Within r2SCAN+rVV10, a neutral Ge atom on Ga's site in H-terminated GaN(0001)-(2×2) with N adatoms (surface cell area 1.05 nm²) (remark: this method missed its lab check; the polar slab has an unscreened field) is found to have a segregation energy from the fifth atomic layer to the top atomic layer (a covered site) (negative if favourable) of -0.55 eV, a segregation energy from the fifth atomic layer to the top atomic layer (a site that bears an adatom) (negative if favourable) of -0.53 eV and a segregation energy from the fifth atomic layer to the third atomic layer (negative if favourable) of -0.27 eV.